SevenNet-l3i5 (machine-learned potential) predicts that AgCrTe₂ (silver chromium telluride) (R3m) ((0001) biaxial strain, ε = +3%) has a lowest optical phonon frequency at Γ (imaginary shown as negative) of 53.31 cm^-1.